First-principles data

- (001)-oriented alpha-WSi$_{2}$ surface, 11.8 Å thick layer: GGA-PBE surface energy 2.5 J/m²
- (10-10)-oriented CoNi$_{2}$Al$_{3}$ surface (P-3m1, #164), 14.0 Å thick layer: r²SCAN (remark: doubtful: it includes the strain energy of another functional's geometry) surface energy 2.2 J/m²
- (100)-oriented ordered Ge$_{0.5}$Si$_{0.5}$O$_{2}$ surface (Pmn2$_{1}$, #31), 7.0 Å thick layer: GGA-PBEsol surface energy 2.5 J/m²
- (11-20)-oriented Ba$_{2}$Li$_{2}$CS surface (P-6m2, #187), 8.3 Å thick layer: PET-MAD-S 1.6 (machine-learned potential) surface energy 0.5 J/m²
- hawleyite (CdS), (110) face, 6.2 Å thick layer: PBE+D3 surface energy 0.6 J/m²
- (110)-oriented ordered Sc$_{0.6}$In$_{0.4}$N surface (I4/mmm, #139), 4.5 Å thick layer: PET-MAD-S 1.6 (machine-learned potential) surface energy 1.1 J/m²
- (100)-oriented HfZrCu surface (I4mm, #107), 4.7 Å thick layer: GGA-PBEsol surface energy 2.1 J/m²
- NiAl (P213), (001) surface, 9.3 Å film: EAM (force field) surface energy 1.8 J/m²
- Hf2P2S (P-3m1), (11-20) surface, 7.5 Å film: revPBE (remark: doubtful: it includes the strain energy of another functional's geometry) surface energy 0.5 J/m²
- (010)-oriented orthorhombic BaCl$_{2}$ surface (Pnma, #62), 4.7 Å thick layer: PET-OMAD-S (machine-learned potential) surface energy 0.2 J/m²
- TiTaRu2 (Fm-3m), (110) surface, 4.4 Å film: PET-OMat-S (machine-learned potential) surface energy 2.1 J/m²
- (100)-oriented InBiGaAlSb$_{4}$ surface (I-4, #82), 9.6 Å thick layer: r²SCAN (remark: doubtful: it includes the strain energy of another functional's geometry) surface energy 0.4 J/m²
- (11-20)-oriented Ge$_{2}$SiC surface (P3m1, #156), 8.7 Å thick layer: r²SCAN (remark: doubtful: it includes the strain energy of another functional's geometry) surface energy 0.4 J/m²
- Ag1 Cs2 F6 Ga1 (Fm-3m, #225), (110) slab, 12.7 Å film: PBE+D3 (remark: doubtful: it includes the strain energy of another functional's geometry) surface energy 0.4 J/m²
- (001)-oriented orthorhombic SrH$_{2}$ surface, 10.8 Å thick layer: r²SCAN surface energy 0.6 J/m²
- (110)-oriented CsCl-type MgRh surface, 6.6 Å thick layer: DFT-LDA (remark: doubtful: it includes the strain energy of another functional's geometry) surface energy 1.9 J/m²
- Cr (Im-3m), (111) surface, 8.9 Å film: PET-MAD-S 1.6 (machine-learned potential) surface energy 3.9 J/m² [experiment: Cr (Im-3m): mean surface energy = 2.3 J/m² (solid at melting point)]
- (100)-oriented VIr$_{3}$ surface (I4/mmm, #139), 7.6 Å thick layer: PET-MAD-S 1.6 (machine-learned potential) surface energy 3.3 J/m²
- (001)-oriented TiPtSi surface (Pnma, #62), 3.7 Å thick layer: GGA-PBE surface energy 2.0 J/m²
- (11-20)-oriented PbSiC$_{2}$ surface (R3m, #160), 8.5 Å thick layer: GGA-PBE surface energy 1.1 J/m²
- rock-salt TaC (Fm-3m), (110) surface, 7.9 Å film: PET-MAD-S 1.6 (machine-learned potential) surface energy 3.6 J/m² [experiment: TaC (phase not stated): mean surface energy = 1.29 J/m² (1373 K)]
- (001)-oriented TiO$_{2}$-B surface, 18.8 Å thick layer: r²SCAN surface energy 0.6 J/m² [experiment: TiO2 (rutile, P42/mnm): mean surface energy = 2.2 J/m² (calorimetry)]
- (11-20)-oriented ordered AlAs$_{0.5}$Sb$_{0.5}$ surface (R3m, #160), 6.3 Å thick layer: PET-OMat-S (machine-learned potential) surface energy 0.6 J/m²
- Na2CoGaO4 (C2/m), (010) surface, 5.9 Å film: r2SCAN+rVV10 surface energy 1.9 J/m²